When the gas-phase dissociative ionization e⁻ + SiCl2(OSiMe3) → SiCl(OSiMe3)⁺ + Cl + 2 e⁻ is calculated with B2GP-PLYP-D3(BJ)//ωB97X-D3(BJ) (remark: not checked against measurements), the Eth (thermochemical, 0 K) is 11.40 eV.
When the electron-attachment-induced cleavage of vapor-phase CoBr(CO) into neutral Co(CO) and the atomic bromine anion is calculated with B2GP-PLYP-D3(BJ)//ωB97X-D3(BJ) (remark: not checked against measurements), the Eth (thermochemical, 0 K) is 1.12 eV.
When the CHF2CF⁺ + F + 2e⁻ channel in electron ionization of gaseous CHF2CF2 (parent molecule: 1,1,2,2-tetrafluoroethyl radical) is calculated with CCSD(T)//ωB97X-D3(BJ) (remark: not checked against measurements), the Eth (thermochemical, 0 K) is 14.79 eV.
When dissociative ionization of gaseous NH by electron impact to form N⁺ + H + 2 e⁻ is calculated with ωB97M-V//ωB97X-D3(BJ) (remark: not checked against measurements), the Eth (thermochemical, 0 K) is 17.98 eV.
We ran B2GP-PLYP-D3(BJ)//ωB97X-D3(BJ) on the dissociative attachment process e + RuBr2(CO)2 → Br + RuBr(CO)2⁻ in the gas phase (remark: not checked against measurements) and found that its Eth (thermochemical, 0 K) is -0.66 eV.
When the electron-attachment-induced cleavage of vapor-phase WF2(NH2) into neutral WF(NH2) and the atomic fluorine anion is calculated with ωB97M-V//ωB97X-D3(BJ) (remark: not checked against measurements; a ground state's spin is unsure), the Eth (thermochemical, 0 K) is 2.36 eV.
When the gas-phase dissociative ionization e⁻ + RhCp(py) → RhCp⁺ + pyridine + 2 e⁻ (py: pyridine) is calculated with PBE0-D3(BJ)//ωB97X-D3(BJ) (remark: not checked against measurements), the Eth (thermochemical, 0 K) is 8.58 eV.
When the gas-phase dissociative electron attachment e⁻ + SiCl3Br → SiCl2Br + Cl⁻ is calculated with r²SCAN-D4//ωB97X-D3(BJ) (remark: not checked against measurements), the Eth (thermochemical, 0 K) is 0.90 eV.
When the gas-phase dissociative electron attachment e⁻ + ZnH(NEt2) → ZnH⁻ + NEt2 is calculated with r²SCAN-D4//ωB97X-D3(BJ) (remark: not checked against measurements), the Eth (thermochemical, 0 K) is 2.13 eV.
When the gas-phase dissociative electron attachment e⁻ + GeCl3(NC4H8) → GeCl3 + NC4H8⁻ (ligand: pyrrolidino) is calculated with ωB97M-V//ωB97X-D3(BJ) (remark: not checked against measurements), the Eth (thermochemical, 0 K) is 2.53 eV.
We ran ωB97M-V//ωB97X-D3(BJ) on the electron-attachment-induced cleavage of vapor-phase SeO2F into neutral SeOF and the atomic oxygen anion (remark: not checked against measurements) and found that its Eth (thermochemical, 0 K) is 0.89 eV.
When the gas-phase dissociative ionization e⁻ + AlF3(NHMe2) → AlF2(NHMe2) + F⁺ + 2 e⁻ is calculated with r²SCAN-D4//ωB97X-D3(BJ) (remark: not checked against measurements), the Eth (thermochemical, 0 K) is 24.56 eV.
We ran B2GP-PLYP-D3(BJ)//ωB97X-D3(BJ) on the gas-phase dissociative ionization e⁻ + Ir(MeCp)(CO) → Ir(CO)⁺ + MeCp + 2 e⁻ (remark: not checked against measurements; a ground state's spin is unsure) and found that its Eth (thermochemical, 0 K) is 12.03 eV.
When the gas-phase dissociative ionization e⁻ + TeS2 → TeS⁺ + S + 2 e⁻ is calculated with PBE0-D3(BJ)//ωB97X-D3(BJ) (remark: not checked against measurements), the Eth (thermochemical, 0 K) is 11.34 eV.
When the gas-phase dissociative electron attachment e⁻ + SbCl2I → SbClI⁻ + Cl is calculated with B2GP-PLYP-D3(BJ)//ωB97X-D3(BJ) (remark: not checked against measurements; a ground state's spin is unsure), the Eth (thermochemical, 0 K) is 1.27 eV.
When the gas-phase ion-pair formation e⁻ + GeMe2Br2 → GeMe2Br⁺ + Br⁻ + e⁻ is calculated with PBE0-D3(BJ)//ωB97X-D3(BJ) (remark: not checked against measurements), the Eth (thermochemical, 0 K) is 7.21 eV.